r²SCAN+rVV10 predicts that orthorhombic C7H11LaN10O6 (space group I2_12_12_1) has an average volume per atom of 10.4 Å^3/atom.
r²SCAN+U+rVV10 predicts that Ce2NiF10·8H2O (space group P21/c) has an O 2p orbital occupancy per atom of 5.0, a centre of gravity of the occupied O 2p states with respect to the top of the valence band of -3.74 eV, a H 1s orbital occupancy per atom of 0.3, a centre of gravity of the occupied H 1s states with respect to the top of the valence band of -6.72 eV, a F 2p orbital occupancy per atom of 5.5 and a centre of gravity of the occupied F 2p states with respect to the top of the valence band of -3.08 eV.